Simulation summary

According to ωB97X-D3(BJ), gaseous Pt(OH)(dmap) (name: (1-dimethylamino-2-propoxo)(hydroxo)platinum) has a length of the shortest bond between central Pt and ligand O of 1.912 Å, a center-to-ligand d$_{max}$(Pt–O) of 1.939 Å, a distance between Pt and N of 2.086 Å, a min ∠N-Pt-O of 82 deg, a largest N–Pt–O bond angle of 162 deg and a θ(O–Pt–O) of 116 deg.